Computed values

Formula, Case, Theory, Remark, Result
low quartz (silica), "B-for-Si substitution next to an O vacancy, total magnetization (μB): 0 for q = +1, 1 for q = 0, metastable minimum for q = +1", HSE06 hybrid DFT, -, mass-weighted displacement ΔQ between the charge states (+1/0) 3.50 amu^½ Å; largest displacement of an atom between the charge states (+1/0) 0.59 Å
"InGaZnO4 (amorphous, low density, 5.53 g/cm³)", "Zn atom (bonded to 4 O at 1.90 to 2.06 Å), non-defective cell, melt-quench realization 5", HSE06 on r²SCAN geometries, such values missed their lab check; a learned potential made the glass, quadrupole coupling C_Q of ⁶⁷Zn -22.6 MHz
amorphous HfO2 surface with an OH density of 6.7 nm⁻², "(cyclopentadienyl)tris(dimethylamido)hafnium adsorbed on a full inhibitor layer of acetic acid (bound by AcOH + OH* → C2H3O2* + H2O; 6.7 per nm²), less one molecule per cell,, surface cell area 1.19 nm², p = 10 Pa", transition-state theory on rev-vdW-DF2//r²SCAN+rVV10, not checked against measurements; a better pose may have been missed; one patch of a glass that a learned potential made; with estimated vibrations, "log10 of the equilibrium fractional coverage by the intact molecule, ignoring reactions (250 °C) -9.4"
Mn solutes at the symmetric Σ7 (21-30)[0001] tilt boundary in hcp Ru, "Ru-site substitution, solute areal density 1.64 nm⁻²", r2SCAN meta-GGA, -, "shortest Mn-Ru distance 2.67 Å; Bader charge of the Mn solute 0.82 e; expansion normal to the boundary, relative to the clean one 0.03 Å; magnetic moment of the Mn solute 3.92 μB"